Computed values

With r2SCAN, we obtain for a Ga atom (bonded to 4 O; 3.29 Å from the defect) at interstitial H (charge -1; as a hydroxyl; nearest metals Ga at 2.4 Å, Ga at 2.5 Å, Ga at 2.8 Å, Ga at 3.0 Å and Ga at 3.2 Å) in a-GaZnO (Ga:Zn = 5:1) (remark: not checked against measurements; a learned potential made the glass; metals trap two of the electrons; includes a lasting rearrangement of the glass; without the cell's charged background, about 0.2 eV higher per unit of positive charge; with the core hole its sign may differ) an initial-state chemical shift of the Ga 1s binding energy from its mean in the defect-free film of -0.15 eV and an initial-state Ga 1s core-level shift (CLS) from the same atom's binding energy in the pristine structure of 0.00 eV. With r2SCAN, we obtain for a Ga atom (bonded to 4 O; 3.94 Å from the defect) at an O vacancy (charge 0; the missing O was bonded to 2 Ga and 1 Zn; nearest metals Ga at 1.2 Å, Ga at 1.6 Å, Zn at 2.1 Å, Zn at 2.8 Å and Ga at 3.2 Å) in a-GaZnO (Ga:Zn = 1:1) (remark: not checked against measurements; a learned potential made the glass; with the core hole its sign may differ) an initial-state chemical shift of the Ga 1s binding energy from its mean in the defect-free film of -0.08 eV and an initial-state Ga 1s core-level shift (CLS) from the same atom's binding energy in the pristine structure of -0.03 eV. With r2SCAN, we obtain for a Ga atom (bonded to 4 O; 3.29 Å from the defect) at an O vacancy holding two H (charge +2; as one H on metal and a hydroxyl; the missing O was bonded to 2 Ga and 2 Zn; nearest metals Ga at 1.9 Å, Zn at 1.9 Å, Ga at 2.4 Å, Zn at 2.5 Å and Zn at 3.3 Å) in a-GaZnO (Ga:Zn = 2:1) (remark: not checked against measurements; a learned potential made the glass; without the cell's charged background, about 0.2 eV higher per unit of positive charge; with the core hole its sign may differ) an initial-state chemical shift of the Ga 1s binding energy from its mean in the defect-free film of 0.04 eV and an initial-state Ga 1s core-level shift (CLS) from the same atom's binding energy in the pristine structure of -0.19 eV. With r2SCAN, we obtain for a Ga atom (bonded to 5 O; 3.96 Å from the defect) at an O vacancy (charge +2; the missing O was bonded to 3 Ga; nearest metals Ga at 1.6 Å, Ga at 2.3 Å, Ga at 3.0 Å, Ga at 3.2 Å and Ga at 3.3 Å) in amorphous 1:4:1 indium-gallium-zinc oxide (remark: not checked against measurements; a learned potential made the glass; includes a lasting rearrangement of the glass; without the cell's charged background, about 0.2 eV higher per unit of positive charge; with the core hole its sign may differ) an initial-state chemical shift of the Ga 1s binding energy from its mean in the defect-free film of -0.08 eV and an initial-state Ga 1s core-level shift (CLS) from the same atom's binding energy in the pristine structure of 0.09 eV.